DFT results

With r2SCAN+rVV10, we obtain for the (11-20) surface of SrCoAsO6 (space group P312) (9.7 Å film) a net magnetization of 0.2 Bohr magnetons per atom.
Calculations on AgPb₈Pd (space group C222) with r2SCAN yield a cell volume per atom of 29 Å3/atom.
Calculations on a (100)-oriented CoFeNi₃ surface (space group I4mm) (slab thickness = 3.7 Å) with r2SCAN yield a specific surface energy of 2.5 J m⁻².
With MACE-MPA-0 (machine-learned potential), we obtain for Sb_S (site 2 of 2) in InS₆Sc₃ (space group R3) (site fraction 1/24) a substitution energy of 2.8 eV.
With HSE03, we obtain for Pb_In in InLa₂NSr (space group P2/m) (site fraction 1/6) a density of states N(E) averaged over approximately E_F ± 0.4 eV of 0.365 states/eV per atom.
With PBEsol, we obtain for a (100) slab of Co₃Ru₂ (parent-cubic {211} orientation, thickness of about 11 Å, with replacement of the outermost ruthenium by silver) (remark: doubtful) a net magnetization of 0.4 Bohr magnetons per atom.
With PBEsol, we obtain for P_Sb in Au₃Sb₂ (space group Ibam) (12.5% P doping) an a of 6.519 Å, a unit-cell edge length b of 11.29 Å, a cell parameter along the c axis of 5.829 Å, a mean distance between the dopant and its 7 nearest neighbours of 2.636 Å and a relative change in volume per atom of -2.438 %.
Calculations on Br₆Na₃Sm (space group R3̄) with PBEsol+SOC yield a density of states N(E) averaged over approximately E_F ± 0.2 eV of 0.817 states/eV per atom, a largest atomic spin magnetic moment of 5.073 μ_B and a highest atom-resolved orbital moment m_L in absolute value of 1.921 μ_B.
With HSE06, we obtain for BiGa₈N₈Ti₁₅ (space group P3m1) a density of states N(E) averaged over approximately E_F ± 0.4 eV of 0.349 states/eV per atom.
With PBEsol, we obtain for NbPt₇ (space group C2/m) a density of states N(E) averaged over approximately E_F ± 0.4 eV of 0.816 states/eV per atom.
With HSE06, we obtain for AgAuIn₂Pd (space group P3m1) a computed VBM–CBM gap of 0.0 eV.
Calculations on In₂N₄SnZn (space group Pmm2) with PBEsol yield a modulus of rigidity (Hill average) of 55.52 GPa, an E_VRH of 146.6 GPa, a highest Γ-point phonon frequency of the simulation cell of 625.1 1/cm, a Voigt-Reuss-Hill Poisson ratio ν_VRH of 0.320, a longitudinal wave velocity of the polycrystalline aggregate of 5.593 km/s and a v_t (polycrystal) of 2.875 km/s.